Computed values

Ca2CdTe3 [Immm]; HSE06; electron effective mass m* 0.63 m_e
Ga5P2AsSb2 [Imm2]; r2SCAN; electron effective mass m* 0.07 m_e
ZnTiH6 [Fm-3m]; r2SCAN; electron effective mass m* 2.08 m_e
CaSn2O5 [C2/c]; GLLB-SC; electron effective mass m* 0.37 m_e
Mg5Hg2Se7 [R3m]; r2SCAN; electron effective mass m* 0.14 m_e
Li6H2ClF3 [Cm]; r2SCAN+D3(BJ); electron effective mass m* 0.71 m_e
Ga4AlSb2As3 [Imm2]; PBEsol (remark: doubtful: the gap is so narrow that the bands may be inverted); electron effective mass m* 0.02 m_e
C20H10N4O2 [P-1], at a pressure of 3 GPa; rVV10; electron effective mass m* 1.36 m_e
Cs2CaCd2Te4 [C2/m]; r2SCAN; electron effective mass m* 0.42 m_e
PbCd2SSe2 [Cm]; SCAN (remark: doubtful); electron effective mass m* 0.73 m_e
CsNa2VO4 [I-42m]; WC; electron effective mass m* 1.80 m_e
MgCu2SiSe4 [I-42m]; HSE06; electron effective mass m* 0.17 m_e
CsTlPdSe2 [Imm2]; TASK; electron effective mass m* 0.67 m_e
Ca4Ga6O12S [I-43m]; PBEsol; electron effective mass m* 0.42 m_e
SiO2 [P212121]; HLE17; electron effective mass m* 0.59 m_e; vs experimental value: SiO2 (amorphous): electron mass 0.5 m_e (film, tunnelling effective mass, thermally grown thin oxide, Fowler-Nordheim tunnelling)
N [C2/c], at a pressure of 2 GPa; r2SCAN+D3(BJ); electron effective mass m* 1.44 m_e
C2H10BN [P21/c], at a pressure of 1.5 GPa; HSE06+D3 (remark: doubtful); electron effective mass m* 1.89 m_e
CsScS2 [P63/mmc], at a pressure of 2 GPa; HSE06; electron effective mass m* 0.50 m_e
LaYO3 [R-3], +0.75% biaxial strain in the (11-20) plane; r2SCAN; electron effective mass m* 0.62 m_e
scheelite LuNbO4 [I41/a], biaxially strained by +0.8% in the (001) plane; HSE06; electron effective mass m* 2.11 m_e
NaAcFeH6 [P3m1]; PBEsol; electron effective mass m* 0.88 m_e
BaBiSbO6 [P312]; mBJ; electron effective mass m* 0.77 m_e
InGa5Te3Se3 [Cm], -0.5% biaxial strain in the (001) plane; rev-vdW-DF2; electron effective mass m* 0.14 m_e
AgCuAl2S4 [I-42m], biaxially strained by +1% in the (001) plane; HSE06; electron effective mass m* 0.25 m_e